First-principles data

formula	case	method	remark	mean ICOHP of the intact N–Ga back bonds before modification, for surface N bonded to 1 H of the added atoms [eV]	mean ICOHP of the intact N–Ga back bonds after modification, for surface N bonded to 1 added H [eV]
GaN(10$\bar{1}$0) carrying 6.1 × 10¹⁴ HCl cm⁻² on a termination of one OH per top Ga and one H per top N	0.99 nm² cell	r²SCAN+rVV10	a rebuilt layer, which a real surface needn't reach; from a provisional projection	-5.71	-5.58